We ran PBE0@PBE on lithium orthogermanate (space group No. 63) and found that its computed bandgap energy is 6.86 eV. When rock salt tin antimonide (space group No. 225) ((001) biaxial strain, ε = +0.8%) is calculated with PBE+D3(BJ), the frequency of the lowest Γ-point optical mode (negative values denote imaginary frequencies) is 68.45 1/cm. We ran DFT-r2SCAN on MgYGaSnN4 (space group Pm) and found that its formation energy per atom is -0.75 eV per atom. We ran DFT-PBE on WMo2 (space group No. 164) (remark: doubtful) and found that its average band velocity magnitude at E_F is 7.415 10⁵ m/s. We ran MACE-MPA-0+D3(BJ) (machine-learned potential) on HfSSe (space group No. 10) ((100) biaxial strain, ε = +1.5%) and found that its energy relative to the unstrained structure is 4.657 meV per atom and its average in-plane stress (σ_xx + σ_yy)/2 (tensile > 0) is 2.114 GPa. We ran SevenNet-l3i5 (machine-learned potential) on Hg4Se3Te (space group P3m1) (remark: without LO-TO splitting) and found that its maximum zone-center phonon frequency (no LO-TO splitting) is 161 1/cm. We ran DFT (LDA) on HfReS2Se2 (space group No. 187) ((0001) biaxial strain, ε = +1.2%) and found that its DOS within ~0.2 eV of E_F is 0.428 states/eV per atom. When Cu2ZnTiSe4 (space group No. 121) is calculated with DFT-r2SCAN, the hole effective mass m_h* harmonically averaged over directions is 1.568 m_e. When YLaAl2Si2 (space group No. 44) is calculated with PET-OMat-S (machine-learned potential) (remark: without LO-TO splitting), the maximum zone-center phonon frequency (no LO-TO splitting) is 443 1/cm. We ran WC on NaAg2 (space group No. 227) and found that its DOS within ~0.2 eV of E_F is 0.278 states/eV per atom. When NbW3C4 (space group No. 44) ((100) biaxial strain, ε = +1.5%) is calculated with DFT-PBE, the longest C bond length in the first coordination shell is 2.277 Å and the strain perpendicular to the (100) plane is -0.935 %. We ran DFT-PBEsol on Ti4CN3 (space group No. 47) ((001) biaxial strain, ε = +3%) and found that its volume is 9.8 Å³/atom.